crystal	space group	case	functional	computed band gap [eV]	experiment
Hg4PbSe5	Imm2, #44	(1 0 0) surface, 4.4 Å thin film	HSE06	2.34	-
Sr4PSbI2	P2/m	-	WC	1.09	-
Au3Hf2	P4/nmm, #129	(1 0 0) surface, 5.3 Å thin film	PBEsol	0.00	-
TiCoGe	P63mc	-	HSE06	0.00	-
KLiO6Ta2	R3, #146	-	AM05	2.88	-
As3Ga4InN2	R3m, #160	(11-20) surface, 7.4 Å thin film	N12	0.99	-
Ag3CoCu2	C2/m, #12	(1 0 0) surface, 4.1 Å thin film	HSE06	0.00	-
Au5Ta	P-62m, #189	(10-10) surface, 4.3 Å thin film	HSE12s	0.00	-
Co5NiPt6	Immm, #71	(0 0 1) surface, 11.3 Å thin film	PBEsol	0.00	-
AuGa	Pnma, #62	(1 1 0) surface, 7.8 Å thin film	HSE06	0.00	bulk AuGa (B31, Pnma): band gap 0 eV (a metal, no gap)
ZnCdSi2As4	C2	-	PBE0	2.29	-
CLa6N2	P-1, #2	(0 0 1) surface, 8.3 Å thin film	HSE06	0.00	-
LaAu2GaSi	P4/nmm	(100) surface, 8.7 Å film	HSE06	0.00	-
Ba2InPt4Sn	P-3m1, #164	-	HSE12	0.00	-
Hg2Zn2SeTe3	P3m1	-	HSE06	0.32	-
Au2Cu8Si	C2/m, #12	(1 0 0) surface, 19.0 Å thin film	HSE06	0.00	-
LaOPZn	P4/nmm, #129	-	HSEsol+SOC	1.37	band gap 1.5 eV (approximate)
Cs3Tl2GaO6	C2/m	-	rMS-RPBEl	1.17	-
AlLa5Zn4	P4/mmm, #123	(1 1 0) surface, 10.4 Å thin film	HSE06	0.00	-
HgLiTe2Tl	C2/m, #12	(1 1 0) surface, 8.6 Å thin film	r²SCAN+SOC	1.38	-
InSe	-	(001) film, roughly 9 Å in thickness, outermost In sites occupied by Ga	r²SCAN	0.00	-
BaBiLiTe3	P2_1/m, #11	-	LDA	1.09	-
AuIn8	I4/mmm, #139	(1 0 0) surface, 14.7 Å thin film	HSE06	0.00	-
BrH3O	R3m, #160	sheet, N = 2 layers	LDA	4.43	-